Computed values

Task: estimate the r2SCAN's bands with HSE06's correction to the gap (without spin-orbit coupling) result for Cs6MgGe6Si2 in Fmm2 (temperature: 300, carriers: electrons, doping: 19).
Answer: calculated band gap of the bands used 1.87 eV